Simulation summary

PBEsol+D3(BJ) predicts that AlGaF6 [R-3] has an E_mix (ref. AlF3 and GaF3, both R-3c) of 11.95 meV atom⁻¹.